Calculated properties

| formula | symmetry | case | method | remark | result |
|---|---|---|---|---|---|
| Ta3TeSe5 | Cm | - | HSE06+D3(BJ) | - | calculated energy gap 0.0 eV |
| tetragonal SnZr₂ | I4/mcm | neutral tin vacancy, supercell size: 24 atoms | PBEsol | - | DOS within ~0.4 eV of EF 0.736 states/eV per atom |
| tetragonal Ag₄CaSr₃ | P4/mmm | - | r²SCAN | - | cell length a 5.468 angstrom; c-axis lattice parameter 7.628 angstrom |
| tetragonal Au₄Pt₂Ca | I4/mmm | - | r²SCAN | - | ρ_calc 15.58 g/cm^3; ⟨dNN⟩ 2.789 angstrom; cell length a 6.896 angstrom; c-axis lattice parameter 5.461 angstrom; mean nearest-neighbour (NN) distance of platinum for a coordination number of 10 2.812 angstrom |
| Al7As2Sb5 | R3m | Hg substituting for Al (site 3 of 7), 1 in 21 | HSE06 | doubtful: the cell isn't fully relaxed | calculated maximum gap around the Fermi energy 1.084 eV; calculated HOMO-LUMO gap 0.000 eV |
| (0 1 0) monoclinic Ni₂Ca₂Ge surface | C2/c | film thickness 11.0 Å | SevenNet-l3i5 (machine-learned potential) | - | surface energy σ 0.8 J m-2 |
| wurtz-stannite Cu₂MgSiS₄ | - | lutetium at the magnesium position, 1/4 substitution | WC | - | net spin magnetisation per cell 0.912 Bohr magnetons; largest local magnetic moment (spin contribution) 0.280 Bohr magnetons |
| tetragonal Ga₈PtY₂ | P4/mmm | neutral carbon interstitial defect, 44-atom supercell, referenced to the pure elements | HSE06 | doubtful: it includes the strain energy of another functional's geometry | E_form 1.9 eV |
| (1 1 0) tetragonal PdMnNb₂ surface | P4/mmm | film thickness 4.1 Å | r²SCAN | - | ⟨dNN⟩ 2.484 angstrom; geometric slab thickness excluding atomic radii 1.955 angstrom; shortest nearest-neighbor distance 2.422 angstrom |
| (1 0 0) orthorhombic CaHOF surface | Pmn2₁ | film thickness 7.0 Å | r²SCAN | - | surface energy σ 0.8 J m-2 |
| (0 1 0) monoclinic Al₄RhIr surface | C2/m | film thickness 3.6 Å | r2SCAN+SOC | doubtful: it includes the strain energy of another functional's geometry | surface energy σ 1.9 J m-2 |
| hexagonal Mo₃WS₆Te₂ | P6̄m2 | iron at the molybdenum position (next to 6 S), 1/9 substitution | r²SCAN | doubtful: the moment doesn't fit the electron count, so bands are partly filled on this k-mesh | net spin magnetisation per cell 2.369 Bohr magnetons; largest local magnetic moment (spin contribution) 3.363 Bohr magnetons |
| Ti2Ni2Cu2InAl | P-4m2 | Ta substituting for Ti (14-fold site), 1 in 8 | r²SCAN | - | DOS within ~0.4 eV of EF 0.438 states/eV per atom |
| cubic InScLaMg | F4̄3m | neutral oxygen interstitial defect, supercell size: 32 atoms | HSE12 | - | DOS within ~0.4 eV of EF 0.467 states/eV per atom |
| In₄CuNi | - | (101)-oriented film, parent-cubic {111} orientation, thickness of about 7 Å, with replacement of the outermost indium by tin | HSE06 | - | work function φ 4.3 eV |
| ZrAuGa | F-43m | (110) surface, 8.8 Å film | HISS+SOC | doubtful: the gap is so narrow that the bands may be crossed or inverted | calculated Eg^dir 0.340 eV |